First-principles data

Crystal	Symmetry	System	Functional	Remark	Relative energy of adsorption ΔEad(H₂O) − ΔEad(NH₃) at a surface metal or metalloid ion [eV]
Sr6GeO8	Fm-3m	(100) surface	r2SCAN meta-GGA	with the H2O and NH3 split	-1.11